Calculated properties

Ir self-diffusion along the coincidence interface of Ir(111) with Ti-terminated TiN(111), matched at 16:13 surface cells, rotated by 13.9°, TiN strained by 0.8% and 0.8%
functional: RPBE
remark: the same calculation in r2SCAN missed its lab check; an idealized interface; metastable, as the host can rebuild around the defect
Ir vacancy formation energy: 1.14 eV